* BaRuIrGe2 (I-4m2): DFT-HSE06 single-crystal elastic constant C33 78.35 GPa, single-crystal elastic constant C44 57.66 GPa, Voigt-Reuss-Hill Poisson ratio ν_VRH 0.181, longitudinal acoustic velocity (polycrystalline average) 4.116 km/s, polycrystalline shear wave velocity 2.569 km/s, Debye temperature derived from elastic moduli 306.6 K
* tetragonal Ag4In (I4/m): DFT-PBEsol single-crystal elastic constant C33 121.0 GPa, single-crystal elastic constant C44 45.82 GPa, Voigt-Reuss-Hill Poisson ratio ν_VRH 0.400, longitudinal acoustic velocity (polycrystalline average) 3.645 km/s, polycrystalline shear wave velocity 1.486 km/s, Debye temperature derived from elastic moduli 192.8 K